{"formula": "HfZrPd4In2", "sg": "P-6m2", "case": "(11-20) surface, 4.5 Å film", "xc": "r2SCAN meta-GGA", "mean density of states in a window of roughly ±0.2 eV centred on EF [states/eV per atom]": 0.691}
{"formula": "K2PbSSe (010)", "sg": "P21/m", "case": "4.3-Å-thick slab", "xc": "HISS", "computed electronic band gap [eV]": 3.2}
{"formula": "BaHfS3 (barium hafnium sulfide)", "sg": "Cmmm", "case": "substitutional Bi on the Hf site, on 1 of 6 sublattice sites", "xc": "DFT-LDA", "remark": "doubtful: the moment doesn't fit the electron count, so bands are partly filled on this k-mesh", "net spin magnetisation per cell [μB]": 0.710, "largest on-site spin moment [μB]": 0.072}
{"formula": "HfCo2NiSi5", "sg": "P3m1", "case": "Ge substituting for Si (site 5 of 5), 1 in 20", "xc": "rev-vdW-DF2", "remark": "doubtful: it includes the strain energy of another functional's geometry", "substitution energy [eV]": 0.6}
{"formula": "Ni5Al", "case": "(010) film, about 11 Å thick ({110} on the underlying cubic axes)", "xc": "r2SCAN meta-GGA", "remark": "doubtful", "work function φ [eV]": 4.4}
{"formula": "Ba2Cu4SnGe3", "sg": "C222", "case": "substitutional Sb on the Ge site (4-fold site), on 1 of 9 sublattice sites", "xc": "HSE06 hybrid DFT", "mean density of states in a window of roughly ±0.4 eV centred on EF [states/eV per atom]": 0.427}
{"formula": "CoCu3In6", "sg": "P3m1", "xc": "DFT (PBEsol)", "mean density of states in a window of roughly ±0.2 eV centred on EF [states/eV per atom]": 0.330}
{"formula": "Mg3CdZn2S6", "sg": "R3m", "case": "neutral Mg monovacancy (site 2 of 3), 48 atoms per supercell", "xc": "r2SCAN+rVV10", "net spin magnetisation per cell [μB]": 1.932, "largest on-site spin moment [μB]": 0.411}
{"formula": "HCdOF", "sg": "Pmn21", "xc": "HSE06 hybrid DFT", "lattice parameter a [Å]": 3.468, "b-axis lattice constant [Å]": 5.534, "lattice constant c [Å]": 4.855, "density ρ [g/cc]": 5.290, "mean nearest-neighbour (NN) spacing [Å]": 1.491, "shortest nearest-neighbor distance [Å]": 0.972}
{"formula": "delafossite CuInO2", "sg": "R-3m", "case": "Pd substituting for Cu, 1 in 7", "xc": "sX-LDA", "computed largest eigenvalue gap in the neighborhood of the Fermi level [eV]": 1.267, "computed ε(lowest unoccupied) − ε(highest occupied) [eV]": 1.267, "net spin magnetisation per cell [μB]": 1, "largest on-site spin moment [μB]": 0.807}
{"formula": "MgNiP", "sg": "P63/mmc", "xc": "HSE06 hybrid DFT", "mean density of states in a window of roughly ±0.4 eV centred on EF [states/eV per atom]": 0.414}
{"formula": "AgPd5Al", "sg": "P1", "xc": "r2SCAN-L", "remark": "doubtful: it includes the strain energy of another functional's geometry", "formation enthalpy [eV per atom]": -0.3}